First-principles data

Task: estimate the HSE06 result for the Cu-Sc pair (Cu(i)–Sc(Hf)) in baddeleyite-type hafnium oxide (charge +1, spin 1/2, about C1 symmetry, nucleus: Cu with 4 O at 1.90 to 1.93 Å, 1 Sc at 2.51 Å and 1 Hf at 2.59 Å, part of the defect and with the most spin) (remark: not checked against measurements).
Answer: e²Qq/h for ⁶³Cu 23.2 MHz and η 0.11